- the reaction Ru(acac)2(CO)2* → Ru(acac)(CO)2* + acac* on Ru(10-15) precovered with 8.9 H per nm², 1.69 nm² cell, acac: acetylacetonate: optB88-vdW//rev-vdW-DF2 (remark: the same calculation in rev-vdW-DF2 missed its lab check on clean surfaces' barriers; the barrier may be too high, as the path starts above the reactants' lowest state; any barrier to entering the layer is left out; DFT didn't follow the whole path) apparent activation barrier, referenced to the gas-phase reactant -1.80 eV